[r2SCAN] La₃OsO₇ [Cmcm, orthorhombic]: net magnetic moment μ = 0.0 μB per atom
[r2SCAN] Pt₂TiGe [I4/mmm, tetragonal]: net magnetic moment μ = 0.0 μB per atom
[r2SCAN+rVV10] BiMnInTe4 [P3m1]: net magnetic moment μ = 0.0 μB per atom
[r2SCAN+rVV10] AuInMoS₄ [P-1, triclinic]: net magnetic moment μ = 0.0 μB per atom
[r2SCAN] TiIr₂O₆ [Pmn2₁, orthorhombic]: net magnetic moment μ = 0.0 μB per atom
[r2SCAN] TiMnH [P4/mmm, tetragonal]: net magnetic moment μ = 0.0 μB per atom
[r2SCAN] Nb₃CrMn₂C [Fd-3m, cubic] (remark: the magnetic order is undecided): net magnetic moment μ = 0.0 μB per atom
[r2SCAN] SrSnNbN₃ [P2₁/c, monoclinic]: net magnetic moment μ = 0.0 μB per atom